First-principles data

| Compound | Symmetry | System | Theory | Remark | Result |
|---|---|---|---|---|---|
| titanium monosilicide | Pnma, no. 62 | randomly distributed Ti_Si substitutional defects, starting from ferromagnetic order, with defects on 24% of silicon positions, or 12.0 out of 100 sites in the crystal | LDA on PBEsol geometries | the lattice partly rebuilt itself on relaxing; a cell changed shape, which a film might not allow; relaxed without spin | mean size of an atom's magnetic moment 0.00 μB; largest size of an atom's magnetic moment 0.00 μB |
| W at the CSL interface of Mo(110) with two graphene layers | - | a single solute atom per 1.12 nm², 16:22 in-plane cell ratio, misoriented by 6.2°, graphene strained -0.1%/-2.6% | r²SCAN+rVV10 | not checked against measurements; an idealized interface, with no sites tried inside the graphene | free-surface segregation energy from a substitutional site in bulk Mo (negative if bound) (solute on the Mo fracture surface) 0.00 eV |
| copper | Fm$\bar{3}$m, no. 225 | freestanding 1.14-nm-thick (110)-oriented thin film, 9 atomic layers thick, top surface covered by an ordered chlorine overlayer at 5.5 atoms nm⁻², T = 300 K, current ∥ [001] | RPBE on rescaled r²SCAN geometries | not checked against measurements | ballistic conductance per width (Fermi level shifted by -0.2 eV) 10.2 G₀/nm; ballistic conductance per width (Fermi level shifted by -0.1 eV) 10.9 G₀/nm; ballistic conductance per width (Fermi level shifted by +0.1 eV) 11.0 G₀/nm; ballistic conductance per width (Fermi level shifted by +0.2 eV) 11.2 G₀/nm |
| HF-treated TiO$_{2}$ anatase (001) (bare before treatment, 7.0 HF/nm² adsorbed) | - | 1.28 nm^2 surface supercell | r²SCAN+rVV10 | a rebuilt layer, which a real surface needn't reach; from a provisional projection; the starting surface has a lower form | mean H-O ICOHP (added H bonded to 1 O) -9.22 eV; mean H-O bond order ICOBI (added H bonded to 1 O) 0.76 |
| cubic diindium trioxide | - | arsenic at the oxygen position (As$_\text{O}$), charge +2, spin 1/2, about C1 symmetry, nucleus: As with 1 O at 1.79 Å and 3 In at 2.43 to 2.76 Å, part of the defect and with the most spin | HSE06 | this charge is never the stable one | quadrupole coupling eQVzz/h of ⁷⁵As -305 MHz; field-gradient asymmetry η 0.37; net spin on the atom (in its Voronoi cell) 0.598 electrons; net s spin on the atom (in its PAW sphere) 0.004 electrons; net p spin on the atom (in its PAW sphere) 0.319 electrons; net d spin on the atom (in its PAW sphere) 0.004 electrons |
| reaction SiH3CH3* → CH3* + SiH3* on Si-terminated MnP-type RhSi(011) (axes b < a < c) precovered with 4.4 CH2CHCH2 per nm² | - | cell cross-section 1.58 nm^2 | rev-vdW-DF2 | the barrier may be too high, as the path starts above the reactants' lowest state; the layer rearranges into a higher form than its reference, and a lower one may exist | C-Si distance in the transition state (breaking bond) 2.37 Å; magnitude of the transition state's imaginary frequency (rigid slab) 411 cm-1; net Bader charge on the adsorbate in the transition state 0.06 e; zero-point correction to the forward barrier -0.07 eV |
| HBr adsorption on the bare tetragonal-phase SrTiO$_{3}$(001) slab, TiO$_{2}$ termination | - | coverage 0.83 × 10¹⁴ cm⁻², molecular state | RPBE-D3//r²SCAN+rVV10 | not checked against measurements; the real surface's reconstruction is left out; at best metastable, as a reacted form is lower in r2SCAN+rVV10 | adsorption energy (negative if bound) -0.27 eV |
| bare alpha-Al$_{2}$O$_{3}$ (0001) | - | Si atom (in Cl2Si; bonded to 2 Cl, and to 3 O of the surface) of the adsorbed product of the step SiCl3* → SiCl2* + Cl* (earlier: Si2Cl6 dissociates at its bond to SiCl3; SiCl3 = trichlorosilyl), 0.73 nm⁻² coverage | HSE06 ΔSCF on r²SCAN+rVV10 geometries | its lab check passed, but had no case like this; the product may have lower forms; less sure, as electrons probably drifted into a level that the hole pulls down | core-level Si 2p3/2 binding energy (from the vacuum level of the adsorbate-free surface, calibrated to one measured line) 109.06 eV |
| clean (110) face of GaAs | - | neutral Sn atom on Ga's site, periodic surface cell, 1.35 nm² | r²SCAN+rVV10 | this method missed its lab check | segregation energy from the sixth atomic layer to the top atomic layer (negative if favourable) -1.17 eV; segregation energy from the sixth atomic layer to the second atomic layer (negative if favourable) -0.45 eV; segregation energy from the sixth atomic layer to the third atomic layer (negative if favourable) -0.28 eV; segregation energy from the sixth atomic layer to the fourth atomic layer (negative if favourable) -0.18 eV |
| rearranged form of amorphous SiO2 with OH | - | one impact of a neutral 25 eV Ar atom, incident along the normal, on a line that passes 1.06 Å from O 2.2 Å below the top and 1.50 Å from Si 2.4 Å below the top, slab at 0 K, at the moment of the greatest force on the projectile | r²SCAN+rVV10 on r²SCAN geometries | not checked against measurements; one trajectory, not a mean; a learned potential made the glass | potential energy (relative to the slab at rest and the projectile far away) 7.48 eV |
| bare cubic TaN(100), distorted | - | Cl atom (in ClMoO2; bonded to Mo) of the adsorbed product of the step MoO2Cl2 → MoO2Cl* + Cl*, coverage 0.65 per nm² | r²SCAN ΔSCF on r²SCAN+rVV10 geometries | not checked against measurements; the thin slab distorts; the surface is metastable, as it has a lower form; the program warned about the relaxation's electronic state; the slab is probably too thin, so it may be 0.4 eV off; the product may have lower forms | core-level Cl 2p3/2 binding-energy shift (relative to Cl bonded to Mo in gaseous MoO2Cl2, after adding the adsorbate-free surface's work function) -5.12 eV; initial-state part of the Cl 2p3/2 shift (relative to Cl bonded to Mo in gaseous MoO2Cl2, after adding the adsorbate-free surface's work function) -2.70 eV; final-state (screening) part of the Cl 2p3/2 shift (relative to Cl bonded to Mo in gaseous MoO2Cl2, after adding the adsorbate-free surface's work function) -2.42 eV |
| clean Mo(110) surface | - | band of the antisymmetric deformation of CH3 bonded to three Mo (mixed with the umbrella of CH3 bonded to three Mo; the lower in wavenumber of 2 such; one mode per cell) at the reacting site after the step OMe* → O* + CH3* (earlier: OMe is adsorbed alone), supercell cross-section 1.1 nm² | rev-vdW-DF2 | such values missed their lab check in r2SCAN+rVV10; the product may have lower forms | harmonic wavenumber 1226 cm-1 |